Calculated properties

* monoclinic Sc4Zr2Co2N in C2/m: r²SCAN site magnetic moment (max.) 0.75 Bohr magnetons, μ0M 0.00 T, unsigned degree of spin polarisation at EF 0.00 %, min(E_non-FM) − EFM -9.6 meV per magnetic atom
* tetragonal Ba3VO5 in I4/mcm: r²SCAN+U (remark: the magnetic order is undecided) site magnetic moment (max.) 0.71 Bohr magnetons, μ0M 0.00 T, min(E_non-FM) − EFM 0.0 meV per magnetic atom
* Rb8Li8Mg7CrO16 in P1: r²SCAN (remark: the magnetic order is undecided) site magnetic moment (max.) 2.78 Bohr magnetons, μ0M 0.08 T, min(E_non-FM) − EFM 0.0 meV per magnetic atom
* monoclinic CoTaTe2 in P2_1/c: r²SCAN+rVV10 site magnetic moment (max.) 1.05 Bohr magnetons, μ0M 0.00 T, unsigned degree of spin polarisation at EF 0.00 %, min(E_non-FM) − EFM -21 meV per magnetic atom
* Mn2TiO6 in P-31m: r²SCAN site magnetic moment (max.) 2.41 Bohr magnetons, μ0M 0.00 T, min(E_non-FM) − EFM -20 meV per magnetic atom
* W3Cr5 in Amm2: r²SCAN site magnetic moment (max.) 2.35 Bohr magnetons, μ0M 0.01 T, unsigned degree of spin polarisation at EF 1 %, min(E_non-FM) − EFM -161 meV per magnetic atom
* cubic CaMn3V4O12 in Im-3: r²SCAN site magnetic moment (max.) 3.54 Bohr magnetons, μ0M 1.10 T, unsigned degree of spin polarisation at EF 100 %, min(E_non-FM) − EFM 15 meV per magnetic atom
* triclinic Pb7Ni8GaI8O48 in P1: HSE (remark: the magnetic order is undecided) site magnetic moment (max.) 1.71 Bohr magnetons, μ0M 0.09 T, min(E_non-FM) − EFM 0.0 meV per magnetic atom
* Ba2CuS3 in Pnma: r²SCAN (remark: the magnetic order is undecided) site magnetic moment (max.) 0.34 Bohr magnetons, μ0M 0.00 T, unsigned degree of spin polarisation at EF 0.00 %, min(E_non-FM) − EFM -2 meV per magnetic atom
* orthorhombic GdMg2Cu in Cmcm: r²SCAN (remark: the magnetic order is undecided) site magnetic moment (max.) 7.22 Bohr magnetons, μ0M 0.00 T, unsigned degree of spin polarisation at EF 0.00 %, min(E_non-FM) − EFM -1 meV per magnetic atom
* tetragonal VPt8 in I4/mmm: r²SCAN (remark: the magnetic order is undecided) site magnetic moment (max.) 0.58 Bohr magnetons, μ0M 0.01 T, unsigned degree of spin polarisation at EF 13 %, min(E_non-FM) − EFM 2 meV per magnetic atom
* infinite-layer LaNiO2: r²SCAN site magnetic moment (max.) 0.97 Bohr magnetons, μ0M 0.00 T, unsigned degree of spin polarisation at EF 0.00 %, min(E_non-FM) − EFM -76 meV per magnetic atom
* Ag2RuBr6 in R-3: r²SCAN+rVV10 site magnetic moment (max.) 1.08 Bohr magnetons, μ0M 0.10 T, unsigned degree of spin polarisation at EF 100 %, min(E_non-FM) − EFM 6 meV per magnetic atom
* tetragonal PuCo2Si2 in I4/mmm: r²SCAN site magnetic moment (max.) 4.70 Bohr magnetons, μ0M 0.00 T, unsigned degree of spin polarisation at EF 0.00 %, min(E_non-FM) − EFM -78 meV per magnetic atom
* Bi15Sc16TaS48 in R3: HSEsol (remark: the magnetic order is undecided) site magnetic moment (max.) 0.93 Bohr magnetons, μ0M 0.01 T
* tetragonal Cs2MnCl5 in P4/mmm: r²SCAN+U+rVV10 site magnetic moment (max.) 3.77 Bohr magnetons, μ0M 0.00 T, min(E_non-FM) − EFM -47 meV per magnetic atom
* monoclinic Ag2CuFeO4 in P2/m: r²SCAN+U site magnetic moment (max.) 3.73 Bohr magnetons, μ0M 0.00 T, unsigned degree of spin polarisation at EF 0.00 %, min(E_non-FM) − EFM -5.8 meV per magnetic atom
* rhombohedral NiGeO3 in R-3: r²SCAN site magnetic moment (max.) 1.65 Bohr magnetons, μ0M 0.00 T, min(E_non-FM) − EFM -4 meV per magnetic atom
* trigonal Sr6Ru3O14 in P3: r²SCAN (remark: the magnetic order is undecided) site magnetic moment (max.) 1.55 Bohr magnetons, μ0M 0.00 T, min(E_non-FM) − EFM -10 meV per magnetic atom
* cubic Ti7Rh in Im-3m: r²SCAN site magnetic moment (max.) 1.13 Bohr magnetons, μ0M 0.00 T, unsigned degree of spin polarisation at EF 0.00 %, min(E_non-FM) − EFM -67 meV per magnetic atom
* cubic WGe63 in P-43m: r²SCAN site magnetic moment (max.) 1.11 Bohr magnetons, μ0M 0.00 T, min(E_non-FM) − EFM -3 meV per magnetic atom
* hexagonal UCo4B in P6/mmm: r²SCAN site magnetic moment (max.) 2.23 Bohr magnetons, μ0M 0.22 T, unsigned degree of spin polarisation at EF 61 %
* tetragonal Sc5Se4 in I4/m: r²SCAN (remark: the magnetic order is undecided) site magnetic moment (max.) 0.26 Bohr magnetons, μ0M 0.00 T, unsigned degree of spin polarisation at EF 0.00 %, min(E_non-FM) − EFM -2 meV per magnetic atom
* orthorhombic Fe3Ni8 in Cmmm: r²SCAN site magnetic moment (max.) 3.19 Bohr magnetons, μ0M 1.46 T, unsigned degree of spin polarisation at EF 61 %, min(E_non-FM) − EFM 21 meV per magnetic atom